Computed values

| crystal | space group | case | functional | remark | work function Φ [eV] |
|---|---|---|---|---|---|
| rhombohedral C1 Cr1 N1 Ti1 | R3m | (11-20) facet, 4.4 Å film | PBEsol | not the ground state | 4.17 |